Calculated properties

compound  space group  case  theory  defect formation energy [eV]
Mo1 Si6 W2  C222  neutral W monovacancy, 36-atom cell, from the pure elements  PBEsol  2.45